Calculated properties

Crystal; Symmetry; Case; Functional; Remark; Result
hydroxylated monoclinic ZrO2(001), with 7.5 bridging OH per nm²; -; "surface O atom (bonded to 2 Zr, and to Hf of the adsorbate; 0.7 Å below the adsorbate-free surface's top heavy atom) beside the adsorbed product of the step O-H* + HfCl4 → O-HfCl3* + HCl, coverage 0.93 per nm²"; HSE06 ΔSCF on r2SCAN+rVV10 geometries; "its lab check passed, but had no case like this; the product may have lower forms"; "O 1s binding energy (referenced to the vacuum level of the adsorbate-free surface, calibrated to one measured line) 534.83 eV; O 1s BE shift from the substrate signal -0.22 eV"
Ag5Ba; P6/mmm; cell and coordinates from the r²SCAN meta-GGA; r2SCAN + spin-orbit coupling + Boltzmann transport with a constant relaxation time; "the same calculation in r2SCAN missed its lab check on Hall coefficients for a constant mean free path; a component's sign depends on the scattering that is assumed; so anisotropic that a polycrystal's value can lie far from the mean"; "ordinary RH at 295 K (H ∥ a, low-field limit, negative if electron-like) 0.413 ×10⁻¹⁰ m³/C; ordinary part of the weak-field Hall coefficient at 295 K for H//c (RH < 0 if electron-like) -4.04 ×10⁻¹⁰ m³/C; ordinary Hall effect (OHE) coefficient averaged over orientations at 295 K (weak field, negative for electrons) -1.07 ×10⁻¹⁰ m³/C"
Si-O hydrolysis of Si(OH)3-OTi(OH)3(aq) by H2O (Ti silicate cluster); -; associative pathway in pure water, 3 extra explicit H2O; r2SCAN-D4/SMD//B3LYP-D4; "this method missed its lab check; the change with temperature is unreliable; the metal has fewer neighbors than in many solids, so may react far more easily than its film; the metal may hold too few waters; forms with a further bridge, which can be much lower, were left out"; "log10 of the Eyring rate constant per bond (s⁻¹) in pure water at 80 °C 2.3; log10 of the Eyring rate constant per bond (s⁻¹) in pure water at 160 °C 2.5"
Ni5Ga3Sn2; Cmcm; axes a < c < b; r2SCAN; -; "unit cell dimension a 4.077 Å; lattice parameter b 12.180 Å; lattice parameter c 11.355 Å"
the gas-phase reaction [InMe2(NEtMe)]2 → 2 InMe2(NEtMe); -; -; a collision-limit estimate on ωB97M-V//PBE0-D3(BJ); not checked against measurements; "log10 of an upper bound on the high-pressure rate constant in s⁻¹ at 200 °C -1.8; log10 of an upper bound on the high-pressure rate constant in s⁻¹ at 300 °C 2.2; log10 of an upper bound on the high-pressure rate constant in s⁻¹ at 400 °C 4.9"
aqueous oxidation of the Si-Si bond of SiH2-SiH2 in the ring SiH2(SiH2)3 (a cluster model of amorphous silicon) by HO2⁻; -; explicit solvation by 3 extra H2O, etchant conc. 1 M, nonconcerted oxidation, alternate mechanism to the lowest found; ωB97M-V/SMD//B3LYP-D4; this method missed its lab check; effective activation Gibbs energy at 25 °C (maximum rise above the lowest preceding minimum, reactants included) 43.6 kJ/mol
a free-standing (210) film of 14 cation layers cut from rock salt (Fm-3m) MgO; -; bare; r2SCAN+rVV10; not checked against measurements; "d_1,2 (cation layers numbered from the surface, mean of both surfaces) 0.956 Å; d_2,3 (cation layers numbered from the surface, mean of both surfaces) 0.731 Å; d_3,4 (cation layers numbered from the surface, mean of both surfaces) 1.083 Å; d_4,5 (cation layers numbered from the surface, mean of both surfaces) 0.908 Å; d_5,6 (cation layers numbered from the surface, mean of both surfaces) 0.931 Å; d_6,7 (cation layers numbered from the surface, mean of both surfaces) 0.940 Å"
the gas-phase dissociative electron attachment e⁻ + B(NH2) → B⁻ + NH2; -; -; B2GP-PLYP-D3(BJ)//ωB97X-D3(BJ); not checked against measurements; thermochemical threshold Eth(0 K) 5.28 eV
amorphous Ga-Zn mixed oxide with a molar Ga-to-Zn ratio of 1:2; -; "Ga atom (neighbours O at 1.81, 1.83, 1.86 and 1.91 Å; nearest metal Zn at 2.91 Å; 3.21 Å from the defect) at interstitial H (charge 0; as H on metal; nearest metals Zn at 1.7 Å, Zn at 1.9 Å, Zn at 2.9 Å, Zn at 3.0 Å and Ga at 3.1 Å)"; LAK on r2SCAN geometries; "a learned potential made the glass; the isotropic part lacks core polarization; this form is never the stable one in HSE06"; "isotropic ⁶⁹Ga hyperfine interaction A_iso -42.8 MHz; smallest-magnitude principal value of the ⁶⁹Ga hyperfine tensor -40.7 MHz; intermediate-magnitude principal component of the gallium-69 hyperfine interaction -43.5 MHz; largest-magnitude ⁶⁹Ga A-tensor principal component -44.1 MHz"
clean (0001) surface of cobalt; -; "reaction [C5H7O2]* + Ru(tmm)(CO)3 → [C5H7O2]Ru(tmm)(CO)2* + CO (Ru(tmm)(CO)3 = tricarbonyl(trimethylenemethane)ruthenium) at a full inhibitor layer of acetylacetone (enol) (bound by Hacac → C5H7O2* + ½ H2; 2.7 per nm²), 1.47 nm² supercell"; optB88-vdW//r2SCAN+rVV10; not checked against measurements; reaction energy from the separated reactants to the adsorbed products 0.96 eV
an N vacancy near the interface of pseudomorphic Al0.25Ga0.75N on GaN(0001); -; 3.5 Å into the Al0.25Ga0.75N from interface 1, the Ga face, (0001), of GaN against Al0.25Ga0.75N, at a site bonded to 1 Al + 3 Ga; HSE06; one site in one model; "spin-only total magnetic moment of the supercell, charge state +1 0.00 Bohr magnetons; d(Ga–Ga), shortest across the vacancy in the +1 charge state 3.17 Å"
alpha-Al2O3; R-3c; chromium-for-aluminum substitution (Cr(Al)), total magnetization (μB): 2 for q = +1, 3 for q = 0; r2SCAN + one-dimensional multiphonon theory with HSE06 coupling; "from an extrapolated curve; such values missed their lab check badly, and real capture can be far faster"; direct MPE hole capture cross section at 300 K (initial charge 0) 2.2e-16 cm²
Si(001)-(2×1):H surface with SB steps of the rebonded type, bare only at the reaction site; -; reaction Sb(CH3)3(g) → Sb(CH3)2* + CH3* (dissociative adsorption) at two neighbouring rebonded atoms at a step's foot (bare Si and bare Si), 4.73 nm² surface cell; transition-state theory on rev-vdW-DF2//r2SCAN+rVV10; r2SCAN+rVV10 missed its lab check on barriers; "log10 k_ads→TS (k in s⁻¹) at 800 °C 6.9; log10 k_ads→TS (k in s⁻¹) at 1000 °C 7.8"
a-WO3 surface (4.1 OH nm⁻²) representing the native oxide of tungsten; -; "MoCl5 adsorbed on a full inhibitor layer of butanethiol (bound by BuSH + OH* → C4H9S* + H2O; 4.1 per nm²), surface cell area 1.46 nm², p = 10 Pa"; transition-state theory on HSE06-D3(BJ)//r2SCAN+rVV10; "not checked against measurements; one patch of a glass that a learned potential made; with estimated vibrations"; log10 of the fractional coverage of physisorbed or chemisorbed intact molecules in equilibrium with the gas at 400 °C, not counting reactions -7.5
aqueous-phase attack of the OH⁻ ion that cleaves the Si–N bond of SiF3-NHSi(OH)3 (a cluster representing silicon nitride); -; with 3 extra explicit water molecules and 1 M etchant, via an associative route; ωB97M-V/SMD//B3LYP-D4; this method missed its lab check; "G_rel of the reactant complex (RC) at 25 °C, with the infinitely separated reactants set to zero -21.9 kJ/mol; G_rel of the Si–O bond-forming, H-transfer transition state TS1 (25 °C, zero at separated reactants) -6.7 kJ/mol; Gibbs free energy of the first intermediate (adduct) relative to the separated reactants at 25 °C -81.5 kJ/mol; ΔG of TS2 vs. separated reactants (Si–O formation, 25 °C) -28.7 kJ/mol; Gibbs energy ΔG of the 2nd intermediate (addition complex) relative to the infinitely separated reactants at 25 °C -30.4 kJ/mol; G(TS3, 2 H transfers) − ΣG(isolated reactants) at 25 °C -15.8 kJ/mol"
sphalerite-type AlN with Ca and Ta occupying 4.17% and 2.08% of the cation sublattice, respectively; -; fully relaxed Al45Ca2TaN48 supercell, one special quasi-random structure; HSE06 on r2SCAN+rVV10 geometries; not checked against measurements; E − Ewz 72.1 meV per formula unit
the gas-phase ligand exchange Al(CH3)2Cl + Si2H6 → AlH(CH3)2 + SiH3SiH2Cl; -; -; ωB97X-D3(BJ); -; "length of the newly formed Al–H bond in the first product 1.59 Å; Mayer bond order (MBO) of the newly formed Al–H bond in the first product 0.94; charge on Al in the first product from Hirshfeld population analysis 0.55 e; d(Si–Cl) of the new bond in the second product 2.06 Å; second-product Mayer bond order for the newly created Si–Cl bond 1.11; q(Si) (Hirshfeld, reaction site, second product) 0.25 e"
BPSG oxide with atomic ratios B/Si = 3/14 and P/Si = 2/14 (simulation cell Si28B6P4O75); -; reaction P=O + H2O → P(OH)-OH of one molecule with one P=O bond, at one typical double bond, 1.45 Å long, between O bonded to 1 P in all and the attacked P, whose O ligands lie at 1.45, 1.56, 1.57 and 1.61 Å; PBE0-D3(BJ) on r2SCAN+rVV10 geometries; "barely checked against measurements; the glass is a bond-switching model; probably about 0.2 eV too low, to judge by coupled cluster on molecules"; "ΔE‡ (relative to the separated gas molecule and glass) 0.97 eV; barrier to reaction from the molecule's energetically most favourable state beside the bond 1.56 eV"
the gas-phase reaction TiF2Cl2 → TiFCl2 + F; -; -; CCSD(T)//PBE0-D3(BJ); -; bond-breaking enthalpy at 298 K 533.6 kJ/mol
monoclinic HfO2(010) between Mo(110) electrodes; -; "Mo atom (bonded to 1 O at 2.07 Å and 9 Mo at 2.57 to 3.18 Å; in the electrode's outer plane) in a stack"; LAK ΔSCF on r2SCAN geometries; "atoms' shifts narrowly missed their lab check; one small model of the interface"; "Mo 3d5/2 CEBE (zero at EF, scale calibrated to one measured line) 228.26 eV; Mo 3d core-level shift (CLS) with respect to the mean line inside the electrode 0.08 eV"
rutile (O2Ti); -; vacant oxygen site (Va(O)), charge +1, spin 1/2, about Cs symmetry, nucleus: Ti with 6 O at 1.91 to 1.99 Å, 3.51 Å from the atom with the most spin; DD-PBE0 on HSE06 geometries; "hardly checked against measurements for such a metal; the defect's images may have set the spin's place; much of the isotropic part may be the PAW potential's error; its structure isn't quite that of the measured centre; the orbital term is left out, and may be large"; ⁴⁷Ti isotropic hyperfine coupling constant -3.03 MHz
reaction cyclo[C(CH2CH3)CH2CH2CHCH]* → EtCpH* + H* on Mo(110); -; EtCpH: 1-ethylcyclopentadiene; rev-vdW-DF2; not checked against measurements; reaction energy for separately adsorbed reactants and products -0.57 eV
β-Si3N4(0001) functionalized with NH2 at 6.0/nm² and NH at 6.0/nm²; -; "band of the rock of NH2 bonded to Si (the 2nd highest in wavenumber of 3 such; one mode per cell) at the reacting site after the step N-H* + Hf(NEtMe)4 → N-Hf(NEtMe)3* + HNEtMe, cell area 1.5 nm²"; PBEsol; "such values missed their lab check in r2SCAN+rVV10; the product may have lower forms; less sure, as it couples to atoms that were held"; harmonic normal-mode frequency 827 cm^-1
CH3CC adsorbed on Al/Rh-terminated RhAl(110); -; -; RPBE//rev-vdW-DF2; the same calculation in rev-vdW-DF2 missed its lab check; formation energy relative to CH4(g) and H2(g) 4.40 eV